First-principles data

* HfLa on amorphous ZrO2: DFT (r2SCAN) (remark: a learned potential made the glass; this method failed a lab check: effective work function on HfO₂) EWF 3.58 eV
* a-ZrO₂ with a Rh₃Ni metal gate: DFT (r2SCAN) (remark: a learned potential made the glass; this method failed a lab check: effective work function on HfO₂) EWF 4.76 eV
* a-Al₂O₃ with an Al₃Ga metal gate: DFT (r2SCAN) (remark: a learned potential made the glass; this method failed a lab check: effective work function on HfO₂) EWF 3.77 eV
* a-ZrO₂ with a Sb₃Ru metal gate: DFT (r2SCAN) (remark: a learned potential made the glass; this method failed a lab check: effective work function on HfO₂) EWF 4.61 eV
* a-Al₂O₃ with a CaPb metal gate: DFT (r2SCAN) (remark: a learned potential made the glass; this method failed a lab check: effective work function on HfO₂) EWF 3.36 eV
* Rh3Sr on amorphous HfO2: DFT (r2SCAN) (remark: a learned potential made the glass; this method failed a lab check: effective work function on HfO₂) EWF 3.62 eV
* a-Al₂O₃ with a Sn metal gate: DFT (r2SCAN) (remark: a learned potential made the glass; this method failed a lab check: effective work function on HfO₂) EWF 4.24 eV
* a-HfSiO₄ with a BaSi metal gate: DFT (r2SCAN) (remark: a learned potential made the glass; this method failed a lab check: effective work function on HfO₂) EWF 3.65 eV
* a-HfO₂ with an AuMo metal gate: DFT (r2SCAN) (remark: a learned potential made the glass; this method failed a lab check: effective work function on HfO₂) EWF 4.31 eV
* a-HfO₂ with a Zr metal gate: DFT (r2SCAN) (remark: a learned potential made the glass; this method failed a lab check: effective work function on HfO₂) EWF 3.50 eV
* a-ZrO₂ with a RuSi metal gate: DFT (r2SCAN) (remark: a learned potential made the glass; this method failed a lab check: effective work function on HfO₂) EWF 4.18 eV
* a-HfSiO₄ with an InW metal gate: DFT (r2SCAN) (remark: a learned potential made the glass; this method failed a lab check: effective work function on HfO₂) EWF 4.29 eV
* a-ZrO₂ with a W₃Tc metal gate: DFT (r2SCAN) (remark: a learned potential made the glass; this method failed a lab check: effective work function on HfO₂) EWF 4.06 eV
* a-SiO₂ with a Ga₃Ag metal gate: DFT (r2SCAN) (remark: a learned potential made the glass) EWF 4.09 eV, vacuum work function of the separated metal slab 4.24 eV, unrelaxed work of separation 0.112 J/m2
* YSi3 on amorphous HfO2: DFT (r2SCAN) (remark: a learned potential made the glass; this method failed a lab check: effective work function on HfO₂) EWF 3.53 eV
* a-HfO₂ with a Be₃Au metal gate: DFT (r2SCAN) (remark: a learned potential made the glass; this method failed a lab check: effective work function on HfO₂) EWF 3.58 eV